{"compound": "amorphous In-Zn oxide (In:Zn = 1:5)", "system": "interstitial H (charge 0; as H on metal; nearest metals Zn at 1.8 Å, In at 2.0 Å, Zn at 2.8 Å, Zn at 2.9 Å and Zn at 3.0 Å)", "method": "DFT-r2SCAN", "remark": "not checked against measurements; a learned potential made the glass; the structure isn't a minimum in HSE06; this form is never the stable one in HSE06", "standard deviation of the whole ESR pattern from In, Ga and H hyperfine splittings [mT]": 26.6, "standard deviation of the whole ESR pattern from In, Ga and H hyperfine splittings (without the nucleus that adds most) [mT]": 15.6, "participation ratio of the spin (as a share of a cell of about 150 atoms)": 0.051}
{"compound": "low-density amorphous InGaZnO4 (4.75 g/cm³)", "system": "O vacancy (charge +1; the missing O was bonded to 2 In and 1 Ga; nearest metals Ga at 1.8 Å, In at 2.3 Å, In at 2.6 Å, Zn at 2.7 Å and Ga at 3.1 Å)", "method": "DFT-r2SCAN", "remark": "not checked against measurements; a learned potential made the glass; this form is never the stable one in HSE06", "standard deviation of the whole ESR pattern from In, Ga and H hyperfine splittings [mT]": 77.4, "standard deviation of the whole ESR pattern from In, Ga and H hyperfine splittings (without the nucleus that adds most) [mT]": 32.3, "participation ratio of the spin (as a share of a cell of about 170 atoms)": 0.040}
{"compound": "amorphous Ga2O3 (a-Ga2O3)", "system": "O vacancy (charge +1; the missing O was bonded to 3 Ga; nearest metals Ga at 1.8 Å, Ga at 1.8 Å, Ga at 1.9 Å, Ga at 3.4 Å and Ga at 3.5 Å)", "method": "HSE06 on r2SCAN geometries", "remark": "not checked against measurements; a learned potential made the glass; this form is never the stable one in HSE06", "standard deviation of the whole ESR pattern from In, Ga and H hyperfine splittings [mT]": 102.5, "standard deviation of the whole ESR pattern from In, Ga and H hyperfine splittings (without the nucleus that adds most) [mT]": 2.9, "participation ratio of the spin (as a share of a cell of about 180 atoms)": 0.028}
{"compound": "amorphous phase of In-Ga-Zn-O with 3:1:1 cation stoichiometry", "system": "O vacancy holding one H (charge 0; as H on metal; the missing O was bonded to 4 In; nearest metals In at 2.1 Å, In at 2.1 Å, In at 2.6 Å, In at 2.6 Å and In at 2.9 Å)", "method": "HSE06 on r2SCAN geometries", "remark": "not checked against measurements; a learned potential made the glass; it may ionize in a larger cell; this form is never the stable one in HSE06", "standard deviation of the whole ESR pattern from In, Ga and H hyperfine splittings [mT]": 472.6, "standard deviation of the whole ESR pattern from In, Ga and H hyperfine splittings (without the nucleus that adds most) [mT]": 64.8, "participation ratio of the spin (as a share of a cell of about 170 atoms)": 0.033}
{"compound": "amorphous phase of In-Ga-Zn-O with 1:2:1 cation stoichiometry", "system": "O vacancy holding two H (charge +1; as H2; the missing O was bonded to 2 In, 1 Ga and 1 Zn; nearest metals Zn at 2.3 Å, In at 2.3 Å, In at 2.5 Å, Ga at 2.5 Å and In at 3.3 Å)", "method": "LAK on r2SCAN geometries", "remark": "not checked against measurements; a learned potential made the glass; this form is never the stable one in HSE06", "standard deviation of the whole ESR pattern from In, Ga and H hyperfine splittings [mT]": 140.4, "standard deviation of the whole ESR pattern from In, Ga and H hyperfine splittings (without the nucleus that adds most) [mT]": 39.8, "participation ratio of the spin (as a share of a cell of about 170 atoms)": 0.073}
{"compound": "amorphous InGaO_x (In/Ga = 2/1)", "system": "O vacancy (charge +1; the missing O was bonded to 4 In; nearest metals In at 2.1 Å, In at 2.1 Å, In at 2.4 Å, In at 2.4 Å and Ga at 3.8 Å)", "method": "LAK on r2SCAN geometries", "remark": "not checked against measurements; a learned potential made the glass; it may ionize in a larger cell", "standard deviation of the whole ESR pattern from In, Ga and H hyperfine splittings [mT]": 202.4, "standard deviation of the whole ESR pattern from In, Ga and H hyperfine splittings (without the nucleus that adds most) [mT]": 99.9, "participation ratio of the spin (as a share of a cell of about 180 atoms)": 0.065}
{"compound": "amorphous phase of In-Ga-Zn-O with 1:3:2 cation stoichiometry", "system": "O vacancy (charge +1; the missing O was bonded to 3 Ga; nearest metals Ga at 1.7 Å, Ga at 1.8 Å, Ga at 1.9 Å, Zn at 3.5 Å and Zn at 3.5 Å)", "method": "DFT-r2SCAN", "remark": "not checked against measurements; a learned potential made the glass; this form is never the stable one in HSE06", "standard deviation of the whole ESR pattern from In, Ga and H hyperfine splittings [mT]": 48.4, "standard deviation of the whole ESR pattern from In, Ga and H hyperfine splittings (without the nucleus that adds most) [mT]": 25.4, "participation ratio of the spin (as a share of a cell of about 170 atoms)": 0.051}
{"compound": "amorphous phase of In-Ga-Zn-O with 2:3:1 cation stoichiometry", "system": "O vacancy (charge +1; the missing O was bonded to 2 In and 1 Ga; nearest metals Ga at 1.8 Å, In at 2.5 Å, In at 2.5 Å, Zn at 2.9 Å and Ga at 3.0 Å)", "method": "DFT-r2SCAN", "remark": "not checked against measurements; a learned potential made the glass; it may ionize in a larger cell; this form is never the stable one in HSE06", "standard deviation of the whole ESR pattern from In, Ga and H hyperfine splittings [mT]": 116.9, "standard deviation of the whole ESR pattern from In, Ga and H hyperfine splittings (without the nucleus that adds most) [mT]": 55.6, "participation ratio of the spin (as a share of a cell of about 170 atoms)": 0.036}